We ran MS0 on Ca2Au3P [R-3m] (on the lattice of Ca2Rh3P) and found that its density of states within about 0.2 eV of the Fermi level is 0.322 states/eV per atom.
When SrAuAl$_{2}$Ge (strontium gold aluminum germanide) [No. 107] (under 0.5 GPa pressure) is calculated with DFT (r2SCAN), the density of states within about 0.2 eV of the Fermi level is 0.237 states/eV per atom.
When SnCd4Se4Te [R3m] is calculated with DFT-LDA, the density of states within about 0.2 eV of the Fermi level is 0.135 states/eV per atom.
We ran DFT (r2SCAN) on Co5Ni3Pt2 [Amm2] (+4.5% shear strain between [010] and [001]) and found that its density of states within about 0.2 eV of the Fermi level is 0.857 states/eV per atom, its spin polarisation near the Fermi level is -67.27 %, its largest spin moment on one atom is 2.105 μB, its energy relative to the unstrained cell is 5.395 meV/atom and its shear stress is 3.442 GPa.
We ran DFT (PBEsol) on Co$_{4}$Pd$_{3}$Fe$_{2}$ intermetallic [No. 12] and found that its density of states within about 0.2 eV of the Fermi level is 0.932 states/eV per atom, its spin polarisation near the Fermi level is -68.07 % and its largest spin moment on one atom is 2.792 μB.
We ran TPSS on MnPdPtNi [Pmmm] and found that its density of states within about 0.2 eV of the Fermi level is 0.783 states/eV per atom, its mean Fermi velocity is 3.564 10⁵ m/s, its spin polarisation near the Fermi level is -8.82 % and its largest spin moment on one atom is 3.677 μB.
We ran DFT (r2SCAN) on Nb$_{2}$B$_{3}$ (niobium boride) [No. 63] and found that its density of states within about 0.2 eV of the Fermi level is 0.262 states/eV per atom.
When Nb$_{3}$Se$_{2}$ (niobium selenide) [No. 139] (+3% biaxial strain in (001), no Poisson relaxation) is calculated with r2SCAN+D3(BJ), the density of states within about 0.2 eV of the Fermi level is 0.442 states/eV per atom, the energy relative to the unstrained cell is 38.19 meV/atom and the mean in-plane stress, positive in tension is 10.28 GPa.